r²SCAN+rVV10 run on Ge(111) with a monolayer of H (one on each outermost Ge atom), etch step (*Ge)GeH(OH)2 + HF(g) + H2O(g) → *GeH + GeHF(OH)2(g) + H2O(g) (HF breaking the last Ge-Ge back bond, with H2O as the proton's relay), cell area 1.25 nm² finished: interatomic distance between the newly bonded Ge and H atoms in the product = 1.54 Å